Simulation summary

1. intermetallic Zr2Pt3Au3 (#155): r²SCAN states at Fermi level with spin-orbit coupling 0.40 per eV per atom
2. intermetallic Sr2AgAu6Ga (#12): r²SCAN states at Fermi level with spin-orbit coupling 0.32 per eV per atom
3. sodium manganese tin chloride (NaMnSn2Cl8) (#10): r2SCAN+U+rVV10 states at Fermi level with spin-orbit coupling 0.28 per eV per atom
4. ytterbium(III) sulfide (#167): r²SCAN states at Fermi level with spin-orbit coupling 0.47 per eV per atom
5. Sc2CoSn2 (I41/amd): r²SCAN states at Fermi level with spin-orbit coupling 0.32 per eV per atom
6. FeCuSb2 (P-3m1): r²SCAN states at Fermi level with spin-orbit coupling 0.51 per eV per atom
7. tantalum niobium sulfide (TaNb4S8) (#194): r²SCAN states at Fermi level with spin-orbit coupling 0.25 per eV per atom, cohesive energy with spin-orbit coupling 5.63 eV/atom
8. Hf5Si3 (I4/mcm): r²SCAN states at Fermi level with spin-orbit coupling 0.97 per eV per atom, cohesive energy with spin-orbit coupling 6.25 eV/atom
9. lanthanum palladium antimonide (La2Pd6Sb3) (#189): r²SCAN states at Fermi level with spin-orbit coupling 0.35 per eV per atom
10. intermetallic PdAgAuSn2 (#129): r²SCAN states at Fermi level with spin-orbit coupling 0.33 per eV per atom
11. Nb4SnC2S (P-6m2): r²SCAN states at Fermi level with spin-orbit coupling 0.38 per eV per atom
12. intermetallic Sc4RuAu3 (#123): r²SCAN states at Fermi level with spin-orbit coupling 0.50 per eV per atom
13. Pd4BiP (P21/m): r²SCAN states at Fermi level with spin-orbit coupling 0.41 per eV per atom
14. scandium hafnium antimonide (Sc3HfSb4) (#65): r2SCAN+rVV10 states at Fermi level with spin-orbit coupling 0.29 per eV per atom
15. intermetallic Ta2FePd9 (#123): r²SCAN states at Fermi level with spin-orbit coupling 0.25 per eV per atom
16. cerium platinum aluminum silicide (CePt2AlSi) (#129): r²SCAN states at Fermi level with spin-orbit coupling 0.71 per eV per atom